With r²SCAN+U+rVV10, we obtain for NaMoCl6 (P42/m) an E_form of -1.18 eV per atom.

With DFT (r2SCAN), we obtain for K3LiCd2H8 (P-3m1) an E_form of -0.23 eV per atom.

With r²SCAN+rVV10, we obtain for NiPtTe3 (R-3m) an E_form of -0.30 eV per atom.

Calculations on hexagonal FeInO3 (P63/mmc) with r²SCAN+U yield an E_form of -1.81 eV per atom.